the reaction H2O* → OH* + H* on Ru(0001) precovered with 1.3 dmbd per nm², 1.59 nm² cell, dmbd: 2,3-dimethylbutadiene by r2SCAN+rVV10//rev-vdW-DF2 (remark: the same calculation in rev-vdW-DF2 missed its lab check on clean surfaces' barriers; the clean surface's cell may differ in width) => TS energy shift, covered minus clean surface, gas-referenced -0.08 eV